Relaxed structures from a DFT study of an O vacancy near the interface of HfO2/SiO2 on Si(001) (model 2)

They can include metastable forms and reference structures, such as a clean host or a free molecule. Learned potentials proposed many of the starting structures, and made any amorphous part.

A periodic cell (H4Hf33O129Si122, charge +1, net moment 1 μB), relaxed in r2SCAN:
288
Lattice="10.8885 0 0 0 10.8885 0 -0.2638 -0.329 39.0348" pbc="T T T"
O 7.962 8.019 0.133
O 2.775 8.052 0.228
O 2.613 2.606 0.38
Si 9.052 9.193 0.514
Si 7.338 1.553 0.643
Si 1.672 6.888 0.568
Si 6.847 6.913 0.607
Si 3.87 9.182 0.7
Si 3.741 3.725 0.786
Si 1.522 1.514 0.916
Si 9.036 3.301 0.944
Si 10.807 8.037 1.702
Si 5.473 2.524 1.826
Si 8.095 5.289 1.826
Si 2.688 10.716 2.006
Si 2.639 5.326 2.071
Si 5.398 8.039 2.063
Si 8.133 10.731 2.052
Si 10.821 2.556 2.269
Si 9.506 6.66 3.186
Si 4.106 1.204 3.294
Si 6.769 3.897 3.26
Si 1.247 9.334 3.253
Si 4.06 6.634 3.392
Si 6.72 9.428 3.404
Si 9.504 1.087 3.499
Si 1.277 4.032 3.472
Si 8.139 8.002 4.631
Si 8.104 2.549 4.697
Si 2.714 2.579 4.667
Si 5.429 5.254 4.693
Si 10.775 5.375 4.737
Si 2.638 8.011 4.66
Si -0.003 10.636 4.771
Si 5.364 10.76 4.757
Si 1.357 1.194 6.036
Si 6.781 6.642 6.021
Si 6.742 1.226 6.086
Si 4.054 3.918 6.069
Si 9.448 3.938 6.054
Si 1.296 6.687 6.071
Si 9.473 9.317 6.087
Si 3.983 9.368 6.054
Si -0.037 2.56 7.37
Si 2.666 5.3 7.398
Si 8.1 5.291 7.422
Si 5.378 7.991 7.374
Si 2.662 10.731 7.438
Si 8.105 10.724 7.407
Si 5.404 2.576 7.454
Si 10.836 7.998 7.463
Si 9.479 1.212 8.747
Si 1.306 3.925 8.749
Si 6.737 9.344 8.749
Si 4.038 1.197 8.773
Si 6.757 3.952 8.812
Si 9.464 6.63 8.789
Si 4.019 6.656 8.779
Si 1.294 9.376 8.806
Si 2.68 2.574 10.097
Si 8.164 2.598 10.139
Si 10.814 5.26 10.126
Si 8.096 7.994 10.129
Si 5.388 10.706 10.108
Si 10.778 10.71 10.129
Si 5.374 5.304 10.156
Si 2.665 8.021 10.165
Si 1.284 1.204 11.386
Si 6.786 1.185 11.403
Si 4.031 3.913 11.498
Si 1.252 6.636 11.475
Si 6.749 6.656 11.52
Si 9.417 9.35 11.527
Si 4.043 9.388 11.526
Si 9.499 3.952 11.579
Si 2.606 -0.101 12.778
Si 0.04 2.531 12.833
Si 5.459 2.509 12.773
Si 2.622 5.286 12.808
Si 8.069 5.307 12.94
Si 10.76 7.956 12.878
Si 5.44 8.051 12.895
Si 8.055 10.755 12.858
Si 9.509 1.195 14.137
Si 3.984 1.27 14.109
Si 4.021 6.64 14.117
Si 1.278 9.376 14.111
Si 6.739 3.827 14.25
Si 1.385 3.868 14.25
Si 6.681 9.503 14.343
Si 9.358 6.705 14.379
Si 4.977 4.912 15.339
Si 3.4 3.137 15.447
Si 10.546 4.94 15.399
Si 2.818 8.183 15.389
Si 10.668 10.551 15.464
Si 8.381 2.669 15.555
Si 4.885 10.56 15.566
Si 8.293 8.479 15.717
O 9.429 3.868 15.917
O 3.886 9.307 15.919
O 9.547 9.482 16.034
H 0.434 0.299 16.639
O 0.456 5.343 16.734
O 2.083 7.484 16.656
H 5.286 5.259 16.756
O 8.034 1.896 16.944
O 5.049 0.422 17.009
O 3.792 2.733 17.014
O 7.562 8.331 17.19
Si 1.184 6.492 17.546
Si 4.641 1.704 17.935
O 0.004 7.365 18.213
Si 7.596 1.469 18.452
O 7.547 10.72 18.51
O 6.078 2.088 18.619
O 2.131 5.652 18.56
Si 7.573 9.109 18.626
O 3.879 7.465 19.105
O 3.577 1.507 19.167
O 8.897 8.634 19.43
O 4.189 9.99 19.433
O 8.645 2.041 19.547
O 6.329 8.528 19.519
Si 10.338 7.911 19.619
Si 3.069 6.208 19.737
Si 4.758 8.562 19.906
Si 3.627 0.347 20.265
O 4.179 5.183 20.261
O 0.578 8.783 20.308
O 10.461 3.819 20.575
O 9.951 6.605 20.57
Si 9.643 2.412 20.809
O 6.785 5.808 20.778
O 2.019 6.583 20.943
O 2.215 -0.114 20.962
O 10.722 1.162 20.995
Si 5.42 5.124 21.296
O 4.56 0.716 21.517
O 4.261 8.387 21.46
O 5.571 3.573 21.68
Hf 8.257 6.715 21.719
O 6.969 10.486 21.714
Hf 0.245 5.257 21.832
Hf 1.944 8.529 21.751
Si 1 0.557 21.929
O 8.765 2.461 22.182
O 9.108 8.656 22.225
Si 5.69 0.244 22.527
O 6.826 7.98 22.655
Si 7.71 9.382 22.66
O 0.658 10.034 22.705
O 9.196 5.453 22.833
O 5.079 5.772 22.806
O 1.653 1.598 22.93
O 0.56 7.381 22.993
O -0.004 3.727 23.069
O 2.037 5.041 23.141
O 6.094 1.512 23.466
Hf 5.402 3.534 23.618
Hf 4.919 7.728 23.631
O 2.917 8.216 23.556
O 5.403 10.009 23.699
Hf 9.113 3.344 23.921
Hf 10.352 8.889 24.048
O 8.165 10.095 24.043
Hf 1.622 3.207 24.125
O 3.681 2.785 24.307
O 7.193 4.002 24.28
Hf 1.946 6.58 24.486
O 8.932 7.749 24.995
Hf 6.689 0.375 25.223
O -0.13 2.426 25.209
O 3.81 6.534 25.177
O 8.26 1.867 25.264
O 6.14 7.496 25.292
O 0.632 5.241 25.358
O 0.082 10.276 25.425
O 0.641 7.847 25.638
O 5.207 4.333 25.862
O 9.089 4.488 25.925
O 2.049 3.357 26.143
Hf 9.95 6.35 26.124
O 5.831 1.916 26.166
Hf 9.799 0.841 26.273
Hf 3.908 2.677 26.41
Hf 7.167 3.58 26.395
O 5.714 10.002 26.441
Hf 7.465 8.545 26.474
O 8.212 10.469 26.531
Hf 5.151 6.249 26.746
Hf 0.217 3.721 27.015
O 3.291 0.877 27.177
Hf 1.205 9.452 27.155
O 3.08 8.712 27.275
O 6.836 5.215 27.53
O 8.926 7.533 27.499
O 9.708 2.335 27.671
O 0.032 0.053 27.886
O -0.175 5.567 27.871
O 6.21 7.743 27.856
Hf 4.499 10.059 28.123
O 3.796 6.096 28.229
O 7.232 2.781 28.307
O 3.84 3.371 28.322
O 1.096 2.697 28.506
O 0.731 8.059 28.5
Hf 2.808 1.712 29.122
O 6.444 10.058 29.088
Hf 2.708 7.604 29.224
O 2.338 10.213 29.166
Hf 9.905 7.117 29.29
O 4.614 0.815 29.362
Hf 10.453 1.38 29.423
Hf 6.584 1.249 29.546
Hf 7.143 4.473 29.519
O 8.582 0.708 29.609
O 8.853 5.425 29.74
O 4.394 8.56 29.655
Hf 6.345 8.064 29.903
Hf 4.081 4.655 29.978
O 5.872 5.973 29.988
O 8.487 8.369 30.096
O 5.64 3.15 30.259
O 1.394 1.232 30.485
O 2.665 5.945 30.495
O 2.878 3.16 30.797
O 10.461 10.399 30.793
O 10.436 2.856 31.006
O -0.194 6.439 31.006
O 1.837 8.197 31.036
Hf 1.598 10.168 31.143
Hf 8.482 10.263 31.208
O 7.815 3.802 31.383
O 6.991 1.085 31.486
Hf 9.658 4.717 31.562
O 6.706 9.188 31.664
Hf 1.33 2.706 31.982
O 4.894 4.672 32.139
O 3.331 10.392 32.053
Hf 1.529 6.516 32.219
Hf 6.121 2.828 32.308
O 0.765 4.572 32.486
O 5.365 7.359 32.541
O 1.084 0.736 32.87
O 4.706 1.558 32.944
Si 4.707 5.962 33.128
Si 6.136 8.684 33.102
O 8.797 10.325 33.202
Si 4.153 0.095 33.297
O 8.96 5.432 33.263
O 3.149 6.23 33.349
O 0.566 7.606 33.575
O 5.23 9.848 33.768
O 7.379 8.36 34.109
O 6.58 3.318 34.169
Si 1.599 0.888 34.406
O 1.545 2.613 34.361
O 5.566 5.746 34.475
Si 8.5 9.486 34.545
O 3.094 0.314 34.57
Si 9.195 5.193 34.823
O 10.131 3.844 34.978
Si 0.016 7.661 35.07
Si 6.38 4.539 35.176
O 9.897 8.936 35.199
Si 0.756 3.595 35.44
O 10.006 6.39 35.518
O 1.601 4.913 35.719
O 7.845 5.012 35.686
O 7.783 10.281 35.798
O 1.304 7.557 36.1
O 5.483 4.241 36.496
Si 1.915 6.175 36.706
O 9.348 1.108 36.837
O 0.666 2.704 36.81
O 3.533 6.177 36.893
Si 8.264 -0.067 37.221
Si 4.669 5.186 37.511
Si 10.511 1.831 37.626
O 7.089 0.65 38.115
O 1.16 5.868 38.136
O 9.005 9.7 38.149
O 5.738 6.076 38.353
H 9.672 2.93 38.489
O 3.91 4.132 38.46
H 4.237 9.446 38.527
O 0.359 0.813 38.614

A periodic cell (H4Hf33O129Si122, charge +2), relaxed in r2SCAN:
288
Lattice="10.8885 0 0 0 10.8885 0 -0.2638 -0.329 39.0348" pbc="T T T"
O 7.968 8.057 0.177
O 2.771 8.137 0.301
O 2.604 2.647 0.394
Si 9.049 9.236 0.569
Si 7.293 1.574 0.715
Si 1.669 6.979 0.662
Si 6.85 6.962 0.671
Si 3.721 3.779 0.799
Si 3.873 9.262 0.768
Si 1.504 1.581 0.968
Si 8.956 3.319 1.064
Si 10.794 8.099 1.776
Si 5.439 2.579 1.869
Si 8.068 5.338 1.904
Si 2.636 5.376 2.11
Si 5.394 8.093 2.113
Si 2.669 10.783 2.059
Si 8.122 10.765 2.106
Si 10.812 2.614 2.328
Si 9.498 6.707 3.244
Si 4.086 1.264 3.345
Si 6.739 3.942 3.315
Si 1.24 9.392 3.31
Si 4.058 6.678 3.433
Si 9.501 1.127 3.543
Si 1.27 4.091 3.519
Si 6.717 9.467 3.459
Si 2.7 2.632 4.716
Si 8.094 2.591 4.732
Si 5.414 5.299 4.745
Si 8.132 8.044 4.684
Si 2.634 8.056 4.697
Si 10.771 5.427 4.786
Si -0.012 10.683 4.825
Si 5.355 10.81 4.793
Si 1.349 1.241 6.079
Si 6.737 1.268 6.121
Si 4.043 3.964 6.116
Si 9.441 3.979 6.086
Si 1.296 6.736 6.111
Si 6.775 6.682 6.064
Si 3.981 9.413 6.087
Si 9.468 9.358 6.132
Si -0.045 2.604 7.405
Si 2.658 5.345 7.437
Si 5.373 8.035 7.406
Si 8.099 10.767 7.442
Si 5.401 2.619 7.485
Si 8.097 5.329 7.454
Si 10.836 8.041 7.499
Si 2.66 10.773 7.469
Si 4.039 1.236 8.799
Si 9.476 1.252 8.777
Si 1.3 3.966 8.78
Si 6.756 3.99 8.841
Si 4.017 6.698 8.809
Si 9.467 6.665 8.814
Si 1.295 9.418 8.836
Si 6.735 9.384 8.777
Si 2.68 2.611 10.117
Si 8.101 8.031 10.145
Si 5.386 10.745 10.132
Si 8.163 2.636 10.164
Si 5.372 5.342 10.177
Si 10.812 5.298 10.154
Si 2.665 8.061 10.191
Si 10.778 10.749 10.153
Si 1.288 1.239 11.405
Si 6.787 1.22 11.421
Si 4.03 3.948 11.513
Si 1.256 6.672 11.494
Si 6.756 6.69 11.527
Si 4.045 9.427 11.547
Si 9.422 9.382 11.542
Si 9.501 3.986 11.6
Si 2.605 -0.067 12.799
Si 5.457 2.543 12.784
Si 0.048 2.566 12.847
Si 2.624 5.318 12.822
Si 8.061 -0.102 12.866
Si 8.068 5.34 12.949
Si 10.766 7.991 12.893
Si 5.454 8.085 12.895
Si 9.52 1.22 14.14
Si 3.988 1.303 14.121
Si 4.042 6.67 14.107
Si 1.281 9.407 14.134
Si 1.39 3.901 14.267
Si 6.738 3.861 14.256
Si 6.694 9.529 14.344
Si 9.364 6.731 14.38
Si 4.982 4.949 15.35
Si 10.536 4.959 15.401
Si 2.847 8.209 15.372
Si 8.379 2.692 15.538
Si 3.409 3.172 15.455
Si 10.67 10.582 15.481
Si 4.902 10.583 15.556
Si 8.307 8.499 15.705
O 9.422 3.887 15.928
O 3.901 9.336 15.93
O 9.545 9.513 16.055
O 2.153 7.457 16.639
H 0.424 0.331 16.664
H 5.287 5.299 16.767
O 0.422 5.366 16.755
O 8.023 1.901 16.922
O 5.085 0.441 17.006
O 3.818 2.765 17.026
O 7.583 8.328 17.189
Si 1.207 6.509 17.51
Si 4.665 1.72 17.918
O 0.061 7.451 18.156
Si 7.607 1.473 18.424
O 7.584 10.723 18.515
O 6.094 2.089 18.637
O 2.117 5.652 18.552
Si 7.603 9.114 18.608
O 3.593 1.487 19.145
O 3.954 7.402 19.09
O 8.909 8.605 19.446
O 4.19 9.941 19.397
O 8.672 2.053 19.508
O 6.371 8.535 19.526
Si 10.384 7.931 19.569
Si 3.096 6.17 19.702
Si 4.797 8.531 19.874
Si 3.66 0.317 20.218
O 4.167 5.103 20.234
O 0.607 8.788 20.306
O 10.022 6.59 20.486
O 10.537 3.771 20.559
Si 9.69 2.371 20.748
O 6.78 5.813 20.659
O 2.259 -0.151 20.942
O 10.745 1.099 20.911
O 2.068 6.58 20.923
Si 5.456 5.083 21.207
O 4.3 8.363 21.436
O 4.602 0.685 21.467
O 5.672 3.545 21.617
Hf 8.273 6.73 21.558
Hf 1.999 8.516 21.709
O 7.034 10.495 21.688
Hf 0.267 5.262 21.755
Si 1.021 0.524 21.86
O 8.839 2.41 22.142
O 9.155 8.645 22.192
Si 5.735 0.238 22.477
O 6.864 7.97 22.58
Si 7.753 9.366 22.617
O 9.155 5.457 22.692
O 5.13 5.727 22.735
O 0.699 10.024 22.687
O 1.644 1.614 22.832
O 0.598 7.356 22.963
O -0.004 3.824 23.093
O 2.083 5.028 23.099
O 6.113 1.502 23.44
Hf 5.441 3.548 23.548
Hf 4.964 7.687 23.549
O 2.964 8.189 23.529
O 5.452 9.996 23.651
Hf 9.116 3.325 23.856
Hf 1.645 3.187 24.04
Hf 10.395 8.847 23.976
O 8.193 10.055 24.022
O 3.717 2.783 24.22
O 7.213 3.967 24.29
Hf 2 6.553 24.439
O 8.965 7.714 24.937
O -0.132 2.38 25.115
O 3.877 6.46 25.104
Hf 6.691 0.315 25.163
O 8.261 1.819 25.204
O 6.201 7.418 25.217
O 0.712 5.23 25.372
O 0.119 10.24 25.392
O 0.669 7.821 25.603
O 5.253 4.23 25.843
O 9.15 4.461 25.866
O 2.043 3.24 26.064
Hf 9.983 6.343 26.065
Hf 9.806 0.785 26.162
O 5.859 1.811 26.203
Hf 3.923 2.585 26.305
Hf 7.217 3.438 26.39
Hf 7.501 8.498 26.399
O 5.726 9.9 26.359
O 8.218 10.437 26.498
Hf 5.233 6.161 26.641
Hf 0.225 3.719 26.889
O 3.237 0.772 27.03
Hf 1.206 9.436 27.106
O 3.057 8.637 27.187
O 8.983 7.534 27.436
O 9.642 2.351 27.527
O 6.894 5.102 27.494
O -0.174 5.541 27.841
O 6.274 7.656 27.791
O -0.061 0.044 27.879
Hf 4.498 10.006 28.003
O 3.836 5.973 28.1
O 3.77 3.257 28.193
O 7.278 2.649 28.378
O 1.028 2.724 28.459
O 0.764 8.039 28.484
Hf 2.691 1.588 28.968
O 6.391 10.021 29.039
O 2.327 10.242 28.993
Hf 2.725 7.42 29.074
O 4.556 0.792 29.23
Hf 9.924 7.048 29.226
Hf 10.275 1.522 29.26
Hf 7.125 4.43 29.466
O 4.355 8.49 29.508
Hf 6.491 1.15 29.653
O 8.825 5.399 29.733
Hf 4.049 4.553 29.812
Hf 6.311 8.013 29.836
O 5.832 5.927 29.908
O 8.6 0.622 30.007
O 8.429 8.23 30.021
O 5.599 3.175 30.165
O 2.557 5.756 30.338
O 1.121 1.091 30.369
O 2.935 2.956 30.605
O 10.276 2.978 30.768
O 2.061 8.068 30.943
Hf 1.643 9.996 30.895
O 10.656 6.497 31.006
O 10.595 9.713 31.074
Hf 8.678 9.935 31.279
O 7.706 3.847 31.449
O 6.427 1.153 31.608
Hf 1.245 2.809 31.61
Hf 9.624 4.783 31.561
O 6.728 9.15 31.625
O 3.196 10.413 32.017
O 4.785 4.659 32.068
Hf 1.54 6.508 32.188
Hf 6.08 2.986 32.273
O 0.753 4.577 32.351
O 5.353 7.34 32.469
O 1.316 1.62 33.13
Si 4.707 5.946 33.085
Si 6.123 8.656 33.054
O 8.737 10.295 33.238
O 9.006 5.329 33.323
O 3.156 6.233 33.323
Si 3.902 -0.133 33.412
O 3.989 1.573 33.48
O 0.542 7.454 33.592
O 5.15 9.795 33.698
O 7.306 8.368 34.125
O 6.38 3.193 34.204
Si 2.466 1.496 34.256
O 5.683 5.698 34.348
O 2.754 -0.078 34.618
Si 8.457 9.463 34.6
O 10.392 3.774 34.943
Si 9.312 5.03 34.867
Si -0.01 7.587 35.095
Si 6.381 4.477 35.173
O 9.843 8.84 35.174
O 2.03 2.549 35.369
O 7.918 4.738 35.641
O 9.999 6.302 35.571
Si 0.878 3.626 35.798
O 7.79 10.285 35.849
O 1.64 5.018 35.863
O 1.271 7.618 36.123
O 5.454 4.361 36.487
Si 1.931 6.297 36.814
O 9.327 1.162 36.889
O 3.556 6.319 36.977
O 0.385 3.086 37.247
Si 8.258 -0.032 37.28
Si 4.665 5.271 37.56
Si 10.351 1.937 37.822
O 7.081 0.684 38.169
O 1.151 5.995 38.217
O 9.005 9.733 38.191
O 5.769 6.102 38.404
O 3.891 4.186 38.461
H 9.353 2.948 38.587
H 4.24 9.521 38.592
O 0.276 0.881 38.701

A periodic cell (H4Hf33O129Si122, charge +1, net moment 1 μB), relaxed in r2SCAN:
288
Lattice="10.8885 0 0 0 10.8885 0 -0.2638 -0.329 39.0348" pbc="T T T"
O 8.007 8.019 0.137
O 2.793 8.064 0.227
O 2.739 2.586 0.261
Si 1.65 1.407 0.542
Si 1.695 6.894 0.54
Si 9.088 9.198 0.493
Si 7.455 1.663 0.56
Si 6.89 6.911 0.593
Si 9.049 3.475 0.651
Si 3.789 3.735 0.737
Si 3.905 9.187 0.671
Si 10.825 8.034 1.695
Si 5.525 2.534 1.776
Si 10.845 2.512 1.84
Si 8.079 5.262 1.837
Si 2.715 10.742 1.939
Si 2.651 5.312 2.032
Si 5.42 8.038 2.029
Si 8.14 10.774 1.981
Si 9.503 6.651 3.144
Si 4.134 1.216 3.223
Si 6.745 3.933 3.248
Si 1.272 9.362 3.193
Si 9.579 1.164 3.307
Si 1.244 3.923 3.27
Si 4.065 6.637 3.345
Si 6.747 9.446 3.336
Si 2.708 2.575 4.579
Si 8.147 2.566 4.597
Si 10.798 5.306 4.619
Si 2.646 8.024 4.61
Si 8.155 8.011 4.585
Si 5.41 5.256 4.674
Si -0.003 10.689 4.67
Si 5.383 10.768 4.699
Si 1.365 1.2 5.969
Si 6.782 1.234 5.999
Si 4.028 3.918 6.012
Si 9.464 3.935 5.989
Si 1.3 6.652 5.972
Si 6.784 6.653 5.971
Si 4.002 9.375 5.998
Si 9.49 9.351 6.004
Si -0.025 2.562 7.323
Si 5.389 7.999 7.336
Si 5.417 2.577 7.379
Si 2.661 5.3 7.356
Si 8.113 5.295 7.365
Si -0.044 7.992 7.374
Si 2.671 10.735 7.383
Si 8.119 10.732 7.357
Si 4.053 1.201 8.713
Si 9.489 1.216 8.7
Si 1.306 3.929 8.708
Si 6.764 3.952 8.749
Si 9.472 6.641 8.728
Si 4.024 6.657 8.73
Si 1.303 9.364 8.737
Si 6.749 9.354 8.703
Si 2.693 2.576 10.056
Si 8.167 2.599 10.098
Si 5.384 5.304 10.113
Si 10.815 5.269 10.087
Si 2.668 8.02 10.124
Si 8.103 7.998 10.093
Si 5.395 10.712 10.07
Si 10.791 10.704 10.082
Si 1.294 1.202 11.345
Si 6.789 1.189 11.369
Si 1.256 6.638 11.438
Si 4.042 3.915 11.459
Si 9.499 3.957 11.537
Si 6.753 6.656 11.484
Si 4.048 9.389 11.485
Si 9.425 9.355 11.488
Si 2.613 -0.103 12.755
Si 0.042 2.53 12.802
Si 5.467 2.512 12.753
Si 2.628 5.285 12.778
Si 8.059 10.757 12.834
Si 8.074 5.309 12.919
Si 5.437 8.049 12.872
Si 10.763 7.957 12.851
Si 9.512 1.197 14.115
Si 3.992 1.268 14.085
Si 4.018 6.636 14.1
Si 1.281 9.375 14.084
Si 6.75 3.827 14.235
Si 1.397 3.862 14.219
Si 6.684 9.501 14.317
Si 9.364 6.708 14.355
Si 4.984 4.91 15.326
Si 3.411 3.13 15.441
Si 10.564 4.944 15.384
Si 2.81 8.178 15.386
Si 10.674 10.551 15.442
Si 8.394 2.668 15.559
Si 4.887 10.559 15.559
Si 8.292 8.484 15.716
O 9.448 3.869 15.896
O 3.887 9.305 15.892
O 9.551 9.485 16.01
H 0.442 0.3 16.614
H 5.294 5.263 16.74
O 0.483 5.357 16.708
O 2.07 7.507 16.664
O 5.042 0.416 17.002
O 8.057 1.907 16.953
O 3.791 2.718 17.004
O 7.561 8.347 17.185
Si 1.189 6.497 17.56
Si 4.64 1.695 17.94
O -0.003 7.338 18.24
Si 7.604 1.473 18.464
O 7.548 10.725 18.507
O 6.081 2.089 18.604
O 2.145 5.657 18.562
Si 7.57 9.113 18.636
O 3.873 7.47 19.125
O 3.583 1.506 19.176
O 8.901 8.64 19.424
O 6.321 8.534 19.521
O 4.183 9.996 19.451
O 8.639 2.044 19.57
Si 10.329 7.9 19.646
Si 3.063 6.212 19.761
Si 4.75 8.567 19.929
Si 3.619 0.351 20.287
O 4.174 5.191 20.292
O 0.571 8.776 20.325
O 10.448 3.822 20.61
O 9.928 6.606 20.603
Si 9.63 2.416 20.847
O 6.772 5.803 20.83
O 2.201 -0.099 20.98
O 10.706 1.164 21.032
O 2.004 6.579 20.959
Si 5.4 5.128 21.348
O 4.551 0.715 21.541
O 4.251 8.394 21.48
O 5.533 3.575 21.733
O 6.95 10.478 21.743
Hf 8.245 6.71 21.772
Hf 1.929 8.524 21.784
Hf 0.232 5.254 21.881
Si 0.99 0.56 21.962
O 8.744 2.468 22.213
O 9.095 8.654 22.25
Si 5.674 0.239 22.56
O 6.817 7.981 22.7
Si 7.702 9.383 22.693
O 0.652 10.03 22.731
O 5.057 5.784 22.85
O 9.19 5.453 22.882
O 1.637 1.599 22.969
O 0.549 7.38 23.023
O -0.02 3.717 23.108
O 2.018 5.039 23.179
O 6.078 1.506 23.5
O 2.908 8.21 23.582
Hf 5.377 3.517 23.675
Hf 4.91 7.729 23.681
O 5.388 10.006 23.734
Hf 9.096 3.339 23.967
Hf 10.336 8.893 24.093
O 8.166 10.107 24.065
Hf 1.604 3.205 24.177
O 7.174 3.997 24.317
O 3.656 2.774 24.363
Hf 1.933 6.581 24.526
O 8.923 7.753 25.037
O 3.795 6.541 25.221
Hf 6.676 0.368 25.263
O 8.243 1.865 25.308
O -0.147 2.425 25.256
O 6.129 7.495 25.344
O 0.625 5.235 25.398
O 0.067 10.279 25.468
O 0.631 7.848 25.671
O 5.182 4.324 25.912
O 9.074 4.488 25.961
O 5.81 1.912 26.194
O 2.03 3.344 26.199
Hf 9.94 6.346 26.165
Hf 9.781 0.841 26.326
Hf 7.146 3.583 26.437
Hf 3.881 2.65 26.48
Hf 7.439 8.538 26.542
O 5.699 9.999 26.486
O 8.196 10.461 26.565
Hf 5.132 6.24 26.798
Hf 0.207 3.711 27.077
O 3.267 0.851 27.23
Hf 1.188 9.462 27.209
O 3.059 8.711 27.339
O 8.91 7.523 27.542
O 6.823 5.218 27.569
O 9.697 2.335 27.724
O 0.006 0.05 27.934
O -0.182 5.563 27.911
O 6.178 7.741 27.919
Hf 4.489 10.048 28.177
O 7.208 2.782 28.342
O 3.771 6.078 28.265
O 3.812 3.338 28.385
O 0.711 8.061 28.543
O 1.082 2.668 28.573
O 6.433 10.048 29.141
Hf 2.776 1.667 29.21
O 2.31 10.247 29.24
Hf 9.884 7.111 29.339
Hf 2.686 7.586 29.262
O 4.602 0.806 29.404
Hf 10.44 1.369 29.493
O 8.563 0.713 29.637
Hf 6.566 1.249 29.583
Hf 7.125 4.469 29.567
O 4.364 8.555 29.708
O 8.844 5.411 29.774
Hf 4.053 4.616 30.034
O 5.843 5.956 30.028
Hf 6.304 8.047 29.984
O 8.449 8.342 30.152
O 5.627 3.133 30.305
O 2.644 5.924 30.527
O 1.367 1.213 30.6
O 10.434 10.385 30.812
O 2.863 3.126 30.876
O -0.2 6.432 31.039
O 10.412 2.829 31.088
O 1.837 8.19 31.07
Hf 1.554 10.15 31.245
Hf 8.449 10.257 31.223
O 7.797 3.807 31.425
O 6.974 1.085 31.52
Hf 9.652 4.705 31.602
O 6.666 9.23 31.709
Hf 1.31 2.676 32.089
O 3.28 10.43 32.141
O 4.882 4.658 32.177
Hf 1.532 6.498 32.251
Hf 6.106 2.808 32.358
O 0.766 4.567 32.512
O 5.401 7.355 32.534
O 0.993 0.696 33.053
O 4.714 1.54 33.057
Si 4.725 5.968 33.144
Si 6.121 8.699 33.146
O 8.806 10.337 33.195
O 8.985 5.428 33.305
Si 4.108 0.094 33.402
O 3.172 6.264 33.367
O 0.577 7.632 33.575
O 5.168 9.81 33.835
O 7.379 8.401 34.144
O 6.618 3.334 34.189
O 1.583 2.656 34.363
O 5.609 5.77 34.476
Si 1.556 0.925 34.574
Si 8.521 9.52 34.552
O 3.044 0.303 34.671
Si 9.237 5.206 34.868
O 10.192 3.882 35.035
Si 0.039 7.693 35.074
Si 6.419 4.562 35.186
O 9.934 8.978 35.192
Si 0.824 3.636 35.491
O 10.027 6.433 35.539
O 1.658 4.976 35.7
O 7.875 5.035 35.715
O 7.867 10.352 35.801
O 1.339 7.615 36.091
O 5.494 4.266 36.486
Si 0.437 1.108 36.738
Si 1.96 6.232 36.688
O 9.717 0.961 36.82
O 0.797 2.707 36.822
O 3.578 6.25 36.88
Si 8.48 -0.023 37.193
Si 4.71 5.248 37.488
O 7.316 0.755 38.043
O 1.03 0.436 38.107
O 1.189 5.905 38.103
O 9.099 9.672 38.135
H 9.141 3.498 38.285
O 5.802 6.126 38.307
O 3.953 4.226 38.465
H 4.273 9.43 38.489
